First-principles data

Crystal  Space group  System  Functional  Remark  Result
AuGaAl  P4mm  (110) surface, 12.9 Å film  GGA-PBEsol  -  mean distance to the nearest neighbour 2.578 Å; distance between the film's outermost nuclei 11.08 Å; shortest distance between two atoms 2.487 Å
MgCdZn2O4  #156  -  LDA  -  lattice constant a 3.272 Å; lattice constant c 10.73 Å
ScBi2GaO6  #146  Pb_{Bi} (site 1 of 2), 1 in 8  LDA  -  net spin moment of the cell 1 μB; largest spin moment on one atom 0.268 μB
TiTaCN  R3m  O substituting for N, 25% O  r²SCAN  -  lattice constant a 3.093 Å; lattice constant c 15.24 Å; mean distance from the doped site to its 6 nearest neighbours 2.301 Å; change in volume per atom 0.784 %
Ni3Ga2Sb2(110) surface  #12  7.3 Å film  LDA  doubtful: it includes the strain energy of another functional's geometry  surface energy 1.3 J/m2
B6C3SeS2  -  Sb_{S} in a sheet, 1 in 6  PBE+D3(BJ)  doubtful: the moment doesn't fit the electron count, so bands are partly filled on this k-mesh  net spin moment of the cell 0.555 μB; largest spin moment on one atom 0.081 μB
GeSi2N4  Pm  -  GGA-PBEsol  -  static dielectric constant 9
RuS2  Pnnm  (100) surface, 4.5 Å film  GGA-PBEsol  -  surface energy 2.1 J/m2